Calculated properties

[RPBE//rev-vdW-DF2] the reaction ScCl* → Sc* + Cl* on Al/Sc-terminated Al3Sc(111) precovered with 13.8 Al per nm², 1.16 nm² cell (remark: this method puts whole depositions too far uphill): reaction energy with each species adsorbed separately = 1.53 eV
[RPBE] W in bcc Mo at the Σ = 3 symmetric tilt boundary, GB plane (112), rotation axis [1-10], one impurity atom per 0.73 nm² (remark: only its sign in r2SCAN was checked against measurements): Rice-Wang strengthening energy per solute atom (positive = strengthening, negative = embrittling), solute left at its as-cleaved site = 0.31 eV
[RPBE] Ru (hcp) sigma-7 (21-30)[0001] symmetric tilt boundary containing Ag, one impurity atom per 0.61 nm² (remark: only its sign in r2SCAN was checked against measurements; the host has moments that may be an artifact): Rice-Wang strengthening energy per solute atom (positive = strengthening, negative = embrittling), solute in its most stable site on either fracture surface = -1.11 eV
[harmonic transition-state theory on r2SCAN+rVV10//rev-vdW-DF2] elementary step Al(C2H5)2F* → Al(C2H5)2* + F* at the Al/Co-terminated (110) surface of CoAl (remark: the same calculation in rev-vdW-DF2 missed its lab check on barriers; the slab's lower magnetic state isn't used; further bonds break past the saddle): log10 k_fwd (s⁻¹) at 200 °C = 7.2, log10 k_fwd (s⁻¹) at 300 °C = 8.3, log10 k_fwd (s⁻¹) at 400 °C = 9.1, base-10 logarithm of the per-site reverse rate constant in s⁻¹ at 300 °C and unit coverages = 12.1, base-10 logarithm of the reactive sticking coefficient at 300 °C = 0.0
[LAK on r2SCAN geometries] am-InGaZnO4, O atom (bonded to 1 In, 1 Ga and 2 Zn; 3.31 Å from the defect) at interstitial H (charge +1; as a hydroxyl; nearest metals Ga at 2.3 Å, In at 2.6 Å, Ga at 2.6 Å, Zn at 2.7 Å and Ga at 2.9 Å) (remark: such values missed their lab check; a learned potential made the glass): C_Q(¹⁷O) = -2.22 MHz
[r2SCAN+rVV10 on rescaled r2SCAN geometries] Mo3Al (Pm-3n), neutral Al vacancy, removed Al referred to the pure element (remark: not checked against measurements): formation energy E_f = 3.88 eV
[transition-state theory on rev-vdW-DF2//r2SCAN+rVV10] amorphous Si3N4 with 4.3 NH2 and 4.3 NH per nm², reaction RuO4 → RuO4* (in which the surface's Si-N bond parts) at a full inhibitor layer of octylphosphonic acid (bound by OctPO3H2 + NH2* → PC8H18O3* + NH3; 4.3 per nm²), less one molecule per cell,, 1.16 nm² cell, gas at 10 Pa (remark: not checked against measurements; a structure isn't fully relaxed; from a constrained structure, not a true saddle; its edge-sharing tetrahedra may be unusually reactive; its electronic state is in doubt; one patch of a glass that a learned potential made; other bonds change too; the final products' energy is unknown; the reference layer relaxed to a lower form; the slab has a lower form; with estimated vibrations): log10(net TOF / s⁻¹) at 150 °C, without competing reactions = -64.6, log10(net TOF / s⁻¹) at 250 °C, without competing reactions = -52.1, log10(net TOF / s⁻¹) at 350 °C, without competing reactions = -43.5
[r2SCAN-D4//PBE0-D3(BJ)] gas-phase reaction La(thd)3 → La(thd)2 + thd, thd: 2,2,6,6-tetramethyl-3,5-heptanedionato (remark: not checked against measurements; the functionals disagree widely): BDE at 298 K = 475.7 kJ mol⁻¹
[HSE06 on r2SCAN+rVV10 geometries] nitrogen-deficient layered hexagonal Al0.67Sc0.33N (no buckling allowed) with Mg at a cation fraction of 6.25% compensated by vacancies at 2.08% of the nitrogen positions, relaxed lattice parameters and positions (zero stress), one Al29Sc16Mg3N47 SQS, no configurational averaging (remark: not checked against measurements): valence band edge relative to the wurtzite VBM, with levels aligned at the anions = 1.10 eV, conduction-band offset relative to the wurtzite phase, aligned at the anions = -0.17 eV
[r2SCAN on HSE06 geometries] wurtzite GaN (P63mc), Al on Ga's site next to interstitial N, charge 0, spin 1/2, about C1 symmetry, nucleus: Ga with 4 N at 1.89 to 1.94 Å, 2.78 Å from the atom with the most spin (remark: the isotropic part lacks core polarization; in a test radical the isotropic part was over 25% off the all-electron value): Fermi contact term for ⁶⁹Ga = 93.4 MHz, ⁶⁹Ga anisotropic hyperfine parameter b (A∥ = a + 2b) = 13.1 MHz
[scalar-relativistic Hartree-Fock] isolated neutral S–Cd atom pair, lowest-energy state found, separate α and β spatial orbitals (remark: unlike r2SCAN's): number of unpaired electrons (n_α − n_β) at r = 2 Å = 2, number of unpaired electrons (n_α − n_β) at r = 2.2 Å = 2
[harmonic transition-state theory on optB88-vdW//rev-vdW-DF2] loss of one H atom from adsorbed SiH3 to the Rh(111) surface, leaving SiH2* and H* (remark: the same calculation in rev-vdW-DF2 missed its lab check on barriers; a bond is so stretched that an adsorbate may be little more than its pieces; no saddle, as the path falls straight to the products; a reactant or product has no intact minimum; further bonds break past the saddle): base-10 logarithm of the per-site reverse rate constant in s⁻¹ at 300 °C and unit coverages = 6.5
[PBE0-D3(BJ)/SMD//B3LYP-D4 with no outer waters and a literature proton hydration energy] the aqueous equilibrium [Ge(C4H4O6)(OH)3(H2O)]⁻ ⇌ [Ge(C4H3O6)(OH)3]²⁻ + H2O + H⁺, ligand, in any protonation state: L-tartrate (remark: the same calculation in ωB97M-V/SMD missed its lab check; the method's mean absolute error on like measurements is 4.1 log units): −log K_a at 25 °C = 1.8
[LAK with a full core hole on r2SCAN geometries] amorphous In-Ga-Zn-O (In:Ga:Zn = 4:1:1), O atom (neighbours Zn at 1.98 Å (which has 5 O), In at 2.13 Å (4 O), In at 2.16 Å (6 O), In at 2.22 Å (6 O); 2.96 Å from the defect) at an O vacancy (charge 0; the missing O was bonded to 2 In, 1 Ga and 1 Zn; nearest metals Ga at 1.3 Å, In at 2.0 Å, In at 2.4 Å, Zn at 2.5 Å and In at 3.5 Å), 1 eV smearing, energy calibration from the experimental ZnO peak position (remark: such values missed their lab check; a learned potential made the glass): energy of the 5th of 5 peaks in the oxygen K-edge X-ray absorption spectrum = 543.4 eV
[r2SCAN ΔSCF] diamond cubic Si (Fd-3m), As on Si's site next to N on Si's site, charge 0, atom: Si with 1 N at 1.83 Å and 3 Si at 2.35 to 2.43 Å, 1.8 Å from the defect (remark: such values missed their lab check; one k-point can split like atoms by about 0.3 eV; the frozen core may make Si's shifts 10 to 20% too large): ΔBE(Si 2p) vs. defect-free bulk = 0.93 eV, initial-state term of ΔE_B(Si 2p) (defective minus perfect crystal) = 0.84 eV, ΔE_B(Si 2p) due to final-state effects (vs. the pristine host) = 0.09 eV
[r2SCAN+rVV10//rev-vdW-DF2] loss of one H atom from adsorbed CH2CHCHC to the surface, forming CHCHCHC* and H*, on Al-terminated Al3Ti(110) (remark: not checked against measurements): reaction energy with each species adsorbed separately = 0.08 eV
[DFT (r2SCAN)] a-Ga-Zn-O (cation ratio Ga:Zn = 1:2), O atom (bonded to 1 Ga and 3 Zn; 3.15 Å from the defect) at an O vacancy (charge 0; the missing O was bonded to 2 Ga and 1 Zn; nearest metals Ga at 1.6 Å, Ga at 1.6 Å, Zn at 2.9 Å, Zn at 3.4 Å and Zn at 3.4 Å) (remark: not checked against measurements; a learned potential made the glass; includes a lasting rearrangement of the glass; with the core hole its sign may differ): O 1s binding energy shift without final-state effects, relative to the O average in the defect-free film = 0.50 eV, O 1s BE shift (initial state only, same atom, defective minus pristine) = -0.17 eV
[harmonic transition-state theory on r2SCAN+rVV10//rev-vdW-DF2] AlH2I* → AlH2* + I* on the Al-terminated θ-CuAl2(001) surface (remark: the same calculation in rev-vdW-DF2 missed its lab check on barriers): log10 k_fwd (s⁻¹) at 200 °C = 10.7, log10 k_fwd (s⁻¹) at 300 °C = 11.0, log10 k_fwd (s⁻¹) at 400 °C = 11.3, base-10 logarithm of the per-site reverse rate constant in s⁻¹ at 300 °C and unit coverages = 9.8, base-10 logarithm of the reactive sticking coefficient at 300 °C = 0.0
[HSE06-D3(BJ)//r2SCAN+rVV10] OH-terminated amorphous Al2O3 (7.2 OH nm⁻²), reaction O-H* + ZnEt2 → O-ZnEt* + C2H6 (ZnEt2 = diethylzinc), surface cell area 1.11 nm² (remark: not checked against measurements; one patch of a glass that a learned potential made; the slab has a lower form): ΔE_rxn (separated reactants → adsorbed products) = -2.31 eV, ΔE, separated reactants → separated products = -2.00 eV, E_des of the gaseous product = 0.31 eV
[rev-vdW-DF2] CH3CH2CH2CH adsorbed on Si-terminated hexagonal MoSi2(10-11): net charge of the adsorbed species by Bader analysis = -1.17 e, work-function difference between the surface with and without the adsorbate, one adsorbate per 1.07 nm² = -0.43 eV, highest harmonic vibrational frequency of the adsorbate = 3010 1/cm
[DFT (r2SCAN)] niobium arsenide (NbAs) (I41md, #109), freestanding 1.18-nm-thick (001)-oriented thin film, non-symmetric slab, 8 layers of atoms, niobium-terminated upper face decorated with ordered nitrogen adatoms at an areal density of 8.3 nm⁻² (remark: this method missed its lab check on elements' work functions): WF (avg. of top and bottom faces) = 5.99 eV
[r2SCAN+rVV10] methylated amorphous SiO2 with 2.8 Si-CH3/nm² and 1.4 OH/nm² (model of SiOCH), ethanol adsorbed, surface cell area 1.45 nm² (remark: one patch of a glass that a learned potential made; the slab may have a lower form): Δμ_z of the cell on adsorption, with z along the outward normal and positive meaning positive end outward = 0.07 e Å, zero-point energy (ZPE) contribution to the adsorption energy = 0.06 eV, ΔS_ads^harm at 250 °C, 1 bar = -157 J/(mol K)
[r2SCAN+rVV10//PBE0-D3(BJ)] gas-phase reaction cyclo[C(C(CH2)(CH3))CHCHC(CH3)CHCH] → cyclo[C(C(CH2)(CH3))CHCHC(CH2)CHCH] + H (remark: not checked against measurements): enthalpy change for the reaction at 298 K = 346.0 kJ mol⁻¹
[RPBE//rev-vdW-DF2] elementary step CH3CHCH* → CH3CCH* + H* at the Co/Si-terminated (100) surface of CoSi (remark: not checked against measurements): reaction energy with each species adsorbed separately = 0.87 eV
[DFT-PBEsol] titanium monosilicide (TiSi) (Pnma, #62), randomly distributed Si vacancies, concentration 12% on the silicon sublattice, 6.2 per 100 sites overall: root-mean-square displacement of atoms from their ideal lattice positions = 0.07 Å, largest principal strain against the perfect crystal at equal volume (in any cell, uncertain by up to 2 points) = 1.0 %
[ωB97M-V//ωB97X-D3(BJ)] gaseous Al(NH3), name: amminealuminium (remark: a structure keeps a stray imaginary mode): weight of Al-centered 3p orbitals in the vertical-ionization hole orbital = 95 %, residual weight of the vertically ionized orbital after projecting out the occupied free-atom shells = 5 %, r_rms of the orbital vacated on vertical ionisation = 2.2 Å
[r2SCAN+rVV10] fluorinated (-111) surface of monoclinic ZrO2 with 18.0 F atoms per nm², reaction Zr(hfac)2* + 2 F* → Zr vacancy + ZrF2(hfac)2(g) at a top Zr atom (originally bonded to already come out onto the surface, 6.4 Å from its site, and has 6 F), reconstructed surface, 1.33 nm² cell (remark: not checked against measurements; crowded by its periodic images; the surface has many rebuilt forms, and lower ones may exist; the surface is metastable, as it has a lower form): E_des(etch product) = 3.28 eV
[hybrid DFT (HSE06)] c-boron nitride, Be_B, charge state -1: shortest Be–N distance around Be (×4) = 1.64 Å, Be–N bond-stretching force constant (4 nearest N neighbours) = 10.0 eV/Å²
[B3LYP-D4/C-PCM] the second transition state in the aqueous cleavage of the Si-O bond of Si(OH)2F-OSiH3 (a cluster model of SiO2) by H3PO4, 3 further explicit waters, etchant at 1 mol/L, associative path; at this point: Si-O breaks and H transfer: Si–O distance to the leaving group = 2.297 Å, imaginary-mode frequency ν_i (magnitude) = 158 1/cm
[ωB97M-V//PBE0-D3(BJ)] gas-phase reaction AlH2(SiH3) → AlH + SiH4 (remark: not checked against measurements): enthalpy of activation at 298 K (one step) = 175.3 kJ mol⁻¹, ΔG‡ (298 K, 1 bar), one step = 181 kJ mol⁻¹, ΔG‡ (500 K, 1 bar), one step = 185 kJ mol⁻¹, ΔG‡ (700 K, 1 bar), one step = 190 kJ mol⁻¹
[DFT (r2SCAN)] GaAs (F-43m) with Si on 6.25% of the As sites (1.4×10²¹ cm⁻³), periodic array of neutral dopants, at the undoped r2SCAN lattice, no spin-orbit coupling (remark: not checked against measurements): number of free holes per dopant atom = 1
[r2SCAN+rVV10] F-terminated TiN(111) (a full F monolayer on the sites of the next N layer), H2 adsorbed, surface cell area 0.93 nm² (remark: not checked against measurements): ΔE_ads for the molecularly adsorbed state (negative = stable) = -0.04 eV